DFT results

zinc-blende GaP (F-43m, cubic), magnesium–vacancy defect pair (MgGa–VP), charge -1, spin 1/2, about Cs symmetry, nucleus: Mg with 3 P at 2.52 to 2.55 Å, part of the defect, 3.28 Å from the atom with the most spin | DFT-HSE06 (remark: the isotropic part lacks core polarization) | smallest-magnitude principal value of the ²⁵Mg hyperfine tensor 0.90 MHz | ²⁵Mg principal hyperfine coupling constant of intermediate magnitude 2.36 MHz | ²⁵Mg HFC principal component Aii (largest in magnitude) 2.50 MHz
MgO (Fm-3m), Al on Mg's site next to B on Mg's site, charge +1, spin 1/2, about Cs symmetry, nucleus: Mg with 6 O at 2.04 to 2.12 Å and 1 B at 2.53 Å, 2.53 Å from the atom with the most spin | DFT-HSE06 (remark: the isotropic part lacks core polarization) | smallest-magnitude principal value of the ²⁵Mg hyperfine tensor -3.80 MHz | ²⁵Mg principal hyperfine coupling constant of intermediate magnitude -3.86 MHz | ²⁵Mg HFC principal component Aii (largest in magnitude) -4.29 MHz